First-principles data

| Compound | Space group | Case | Theory | Result |
|---|---|---|---|---|
| La$_{3}$YPt$_{8}$ intermetallic | R3m | - | r2SCAN | average volume per atom 20 Å³/atom |
| CmAt$_{3}$ | R$\bar{3}$ | - | r2SCAN+rVV10 | average volume per atom 47 Å³/atom |
| Sr$_{2}$Ni$_{6}$B (strontium nickel boride) | Fm$\bar{3}$m | - | r2SCAN | 3d-projected electron count per Ni site in the occupied bands 9.0; normalized first moment of the occupied Ni 3d projected density of states about E$_{F}$ -1.33 eV; 2p-projected electron count per B site in the occupied bands 2.9; normalized first moment of the occupied B 2p projected density of states about E$_{F}$ -3.62 eV |
| La$_{2}$MnAgAs$_{2}$O$_{2}$ | P$\bar{4}$m2 | - | r2SCAN | worst-axis resistivity scaling figure of merit ρ$_{0}$ × λ 132 ×10⁻¹⁶ Ω m²; current spin polarization 100 % |
| InV$_{9}$S$_{12}$ (indium vanadium sulfide) | R$\bar{3}$ | - | r2SCAN | DOS-weighted average of E − E$_{VBM}$ over occupied S 3p states -4.08 eV |
| TlLa(SO$_{3}$)$_{2}$ | C2/c | - | r2SCAN | main component V$_{zz}$ of the EFG tensor at Tl -5.11 ×10²¹ V/m²; electric field gradient asymmetry η at the thallium nucleus 0.92; main component V$_{zz}$ of the EFG tensor at La -4.76 ×10²¹ V/m²; electric field gradient asymmetry η at the lanthanum nucleus 0.30; size of the La NMR quadrupolar coupling C$_{Q}$ 23.7 MHz; frequency of the uppermost La NQR line 5.04 MHz |
| As$_{2}$OS$_{2}$ | P1 | - | r2SCAN+rVV10 | average volume of arsenic atoms by Bader partitioning 18.1 Å³; average volume of oxygen atoms by Bader partitioning 13.9 Å³; average volume of sulfur atoms by Bader partitioning 26.6 Å³ |
| Sc$_{12}$NiIn$_{3}$ intermetallic | P4/mmm | - | r2SCAN | worst-axis resistivity scaling figure of merit ρ$_{0}$ × λ 33.0 ×10⁻¹⁶ Ω m²; current spin polarization 2 % |
| RbAg$_{2}$PS$_{4}$ | I$\bar{4}$2m | - | r2SCAN shifted to the HSE06 gap | calculated onset–gap separation (E$_{onset}$ − E$_{gap}$) 1.13 eV; E$_{onset}$ (direct absorption, α = 10/μm) 3.82 eV; α$_{dir}$(589 nm) 0.00 per μm; ideal PCE at 0.5 μm absorber thickness (direct transitions only) 1.2 % |
| C$_{32}$H$_{36}$AsClNO$_{4}$Rh | P1 | - | r2SCAN+rVV10 | nearest-neighbour bond length d(N–H) 1.02 Å; nearest-neighbour bond length d(H–C) 1.08 Å; nearest-neighbour bond length d(C–O) 1.21 Å; shortest C–C bond length 1.39 Å; nearest-neighbour bond length d(C–As) 1.94 Å; nearest-neighbour bond length d(Rh–C) 2.11 Å |
| YCu$_{2}$F$_{6}$ (yttrium copper fluoride) | C2/m | - | r2SCAN+U | current spin polarization -100 % |
| TiSi2O6 | Pbca | - | r2SCAN shifted to the HSE06 gap | refractive index n (λ → ∞) 1.81; optical permittivity ε$_{opt}$ 3.26; RI at 589 nm 1.84; long-wavelength refractive-index anisotropy 0.076; birefringence at 589 nm 0.086; Abbe number 33 |
| Y$_{3}$PdAgAuIn$_{3}$ | P$\bar{6}$ | - | r2SCAN | total DOS at the Fermi energy calculated with SOC 0.38 per eV per atom |
| CoPtTeO$_{6}$ | P4$_{2}$nm | - | r2SCAN+U | θ$_{CW}$ -51 K |
| TlGe$_{2}$VBr$_{8}$ | P$\bar{3}$ | - | r2SCAN+U+rVV10 shifted to the HSE06 gap | RI at 589 nm (polarization ⊥ c) 2.46; refractive index at 589 nm for light polarized along c 2.36 |
| KCaPS$_{4}$ | P2$_{1}$/m | - | r2SCAN+rVV10 | b-axis hole effective mass 0.55 m_0; c-axis hole effective mass 4.8 m_0; hole effective mass perpendicular to the bc plane 10 m_0 |
| ScTiN | Pnma | - | r2SCAN | elastic constant C$_{44}$ 22.7 GPa; elastic constant C$_{55}$ 5.3 GPa; elastic constant C$_{66}$ 112 GPa |
| Y$_{3}$IrAg intermetallic | Fmmm | - | r2SCAN | heat of formation -0.5 eV/atom |
| RbMgSbS$_{3}$ | P2$_{1}$/m | - | r2SCAN+rVV10 | main component V$_{zz}$ of the EFG tensor at Rb -3.20 ×10²¹ V/m²; electric field gradient asymmetry η at the rubidium nucleus 0.08; size of the Rb NMR quadrupolar coupling C$_{Q}$ 10.3 MHz; frequency of the uppermost Rb NQR line 5.16 MHz; main component V$_{zz}$ of the EFG tensor at Mg 0.69 ×10²¹ V/m²; electric field gradient asymmetry η at the magnesium nucleus 0.76 |
| BaCa$_{2}$ZnSe$_{4}$ (barium calcium zinc selenide) | Cmcm | - | r2SCAN+rVV10 | nearest-neighbour bond length d(Zn–Se) 2.41 Å; nearest-neighbour bond length d(Ca–Se) 2.89 Å; nearest-neighbour bond length d(Ba–Se) 3.28 Å |
| Fe$_{2}$CoZnC (iron cobalt zinc carbide) | C2/m | - | r2SCAN | g(E$_{F}$) 0.37 per eV per atom |
| Pt$_{5}$Ga$_{3}$ intermetallic | Cmmm | - | r2SCAN | average volume of platinum atoms by Bader partitioning 17.5 Å³; average volume of gallium atoms by Bader partitioning 10.4 Å³ |
| Ir5CuGa4 | P4/mmm | - | r2SCAN | 5d-projected electron count per Ir site in the occupied bands 8.1; normalized first moment of the occupied Ir 5d projected density of states about E$_{F}$ -3.25 eV; 3d-projected electron count per Cu site in the occupied bands 9.7; normalized first moment of the occupied Cu 3d projected density of states about E$_{F}$ -2.52 eV; 4s-projected electron count per Ga site in the occupied bands 1.0; normalized first moment of the occupied Ga 4s projected density of states about E$_{F}$ -8.48 eV |
| SrTe$_{3}$ (strontium telluride) | P4/mmm | - | r2SCAN+rVV10 | worst-axis resistivity scaling figure of merit ρ$_{0}$ × λ 14.1 ×10⁻¹⁶ Ω m² |
| Hf$_{2}$MnRu intermetallic | P4/mmm | - | r2SCAN | average interband ε₂ between 800 and 2500 nm 29 |
| Am3O4Br | Cmcm | - | r2SCAN | main component V$_{zz}$ of the EFG tensor at Br 6.96 ×10²¹ V/m²; electric field gradient asymmetry η at the bromine nucleus 0.88; size of the Br NMR quadrupolar coupling C$_{Q}$ 51.9 MHz; frequency of the uppermost Br NQR line 29.2 MHz |
| Co$_{5}$Si$_{3}$ (cobalt silicide) | P6$_{3}$/mcm | - | r2SCAN | main component V$_{zz}$ of the EFG tensor at Si 3.36 ×10²¹ V/m²; electric field gradient asymmetry η at the silicon nucleus 0.18 |
| CsKCuAs (cesium potassium copper arsenide) | P2$_{1}$/m | - | HSE06 | calculated energy gap 1.4 eV |
| V$_{4}$SbTe$_{8}$ | F$\bar{4}$3m | 121Sb Mössbauer spectroscopy | r2SCAN+rVV10 | Sb isomer shift δ (vs. InSb) -3.02 mm/s; Sb quadrupole coupling constant 0.00 mm/s |
| C$_{6}$H$_{3}$KN$_{2}$O$_{4}$ | Cc | - | r2SCAN+rVV10 | elastic constant C$_{46}$ 1.9 GPa |
| Hf$_{3}$GeN | Cmcm | - | r2SCAN | interband part of Im ε(ω) at a photon energy of 0.5 eV 47; interband part of Im ε(ω) at a photon energy of 0.75 eV 32; interband part of Im ε(ω) at a photon energy of 1 eV 29; interband part of Im ε(ω) at a photon energy of 1.25 eV 26; interband part of Im ε(ω) at a photon energy of 1.5 eV 22; interband part of Im ε(ω) at a photon energy of 2 eV 17 |
| RbMgCdF$_{6}$ (rubidium magnesium cadmium fluoride) | C2/m | - | r2SCAN | E_above_hull 82 meV atom⁻¹; cohesive energy per atom 3.70 eV/atom; calculated density 4.11 g/cm3 |